Computed values

A (110) film of IrPtGe4 (about 8 Å thick, with Co for the outermost Ir) was studied in optB88-vdW, where its work function equals 4.84 eV.
A neutral selenium-on-tellurium antisite (site 3 of 3) in monoclinic Sr₆SeTe₅ (No. 12) (supercell size: 36 atoms, reference: pure elements) was studied in DFT (PBEsol), where its formation energy E_f equals -0.57 eV.